r2SCAN+SOC gives the (10-10) surface of Ta2Mo2CN (P-3m1) (13.4 Å film) a DOS within ~0.2 eV of EF of 0.653 states/eV per atom.
hybrid DFT (HSE06) predicts that a neutral native mercury interstitial (Hg_i) in ordered Mg0.5Hg0.5Se (P2_1/m) (32-atom cell) has a calculated maximum gap around the Fermi energy of 0.799 eV and a calculated electronic gap between occupied and empty levels of 0.799 eV.
WC gives Sc3Ti3FeBi2 (P-62m) a DOS within ~0.4 eV of EF of 1.141 states/eV per atom, a spin polarisation in the vicinity of the Fermi level of 1.75 % and a highest spin moment of any atom of 0.394 Bohr magnetons.
DFT (r2SCAN) gives the (001) surface of Hf2Ti2N3 (C2/m) (10.1 Å film) a specific surface energy of 2.16 J m-2.
DFT (r2SCAN) predicts that the (010) surface of La6Ag5Al (Cmmm) (8.0 Å film) has a mean NN distance of 3.184 Å, a separation of the film's two opposite outermost atomic planes of 5.264 Å and a closest atom–atom distance of 3.105 Å.
DFT (r2SCAN) gives Pd5ZnP (P4/mmm) a DOS within ~0.4 eV of EF of 0.420 states/eV per atom.
HISS predicts that a (11-20)-oriented surface of KInSbH (R3m) (9.1 Å film) has a calculated E_gap of 1.86 eV.
hybrid DFT (HSE06) predicts that a (1 0 0)-oriented surface of InAl2As3 (Pmn2_1) (6.2 Å film) has a CBM depth below vacuum of 4.63 eV.
hybrid DFT (HSE06) gives a neutral missing lithium atom (v_Li) in NaLiSiH6 (P312) (72-atom cell) a calculated maximum gap around the Fermi energy of 2.904 eV, a calculated electronic gap between occupied and empty levels of 0.000 eV, a net magnetic moment of the simulation cell (spin only) of 1 Bohr magnetons and a highest spin moment of any atom of 0.046 Bohr magnetons.
hybrid DFT (HSE06) gives bismuth incorporated on the magnesium sublattice (Bi_Mg) in MgCN2 (R-3m) (1 in 8) a calculated maximum gap around the Fermi energy of 3.193 eV and a calculated electronic gap between occupied and empty levels of 0.000 eV.
MACE-MPA-0 (machine-learned potential) predicts that Sc6Ru4Ir (Imm2) has a shear sound speed (polycrystalline) of 2.601 km/s and an elastic-constant Debye temperature TD of 331.4 K.
DFT-PBEsol gives Zn4NiP7 (P1) (far pair) (remark: doubtful: the reference from which the result counts may be unsound) a defect pairing energy (negative when pairing is favourable) of -1.309 eV.
DFT (LDA) predicts that a (10-10)-oriented surface of MgTiN2 (R-3m) (4.3 Å film) (remark: doubtful: it includes the strain energy of another functional's geometry) has a specific surface energy of 3.12 J m-2.
rVV10 gives a neutral missing carbon atom (v_C) in Y2CI2 (P-3m1) (45-atom cell, from the pure elements) (remark: doubtful) a formation energy E_f of 1.13 eV.
DFT-PBEsol predicts that a neutral missing aluminum atom (v_Al) (site 4 of 5) in InGaAl5P7 (R3m) (42-atom cell) has a highest spin moment of any atom of 0.273 Bohr magnetons.
MS-PBEl gives Ti3VS8 (Immm) a DOS within ~0.4 eV of EF of 0.310 states/eV per atom, a spin polarisation in the vicinity of the Fermi level of 72.56 % and a highest spin moment of any atom of 1.320 Bohr magnetons.